| crystal | case | theory | remark | result |
|---|---|---|---|---|
| clean W(110) | reaction Hf(NMe2)4 → C8H23HfN4* + H* (by C-H scission; Hf(NMe2)4 = tetrakis(dimethylamido)hafnium) at a full inhibitor layer of aniline (bound by aniline → C6H6N* + ½ H2; 2.7 per nm²), simulation cell cross-section 1.48 nm² | rev-vdW-DF2//r2SCAN+rVV10 | not checked against measurements; an unconfirmed saddle; the inhibitors move aside, over an unknown barrier | TS energy relative to separated reactants 0.33 eV; barrier height measured from the adsorbed state 1.15 eV; TS energy on the inhibited surface relative to that on the uninhibited surface, each at its best site 3.37 eV |
| a-HfO<sub>2</sub> slab with 6.7 surface OH per nm² | diethylzinc adsorbed on a full inhibitor layer of butanethiol (bound by BuSH + OH* → C4H9S* + H2O; 3.3 per nm²), less one molecule per cell,, simulation cell cross-section 1.19 nm² | r2SCAN+rVV10 | one patch of a glass that a learned potential made | shortest distance from the molecule's Zn to the surface's O 2.32 Å; precursor Zn height above the top non-hydrogen atom of the undisturbed layer 0.0 Å; total Bader charge of the adsorbed molecule -0.02 e |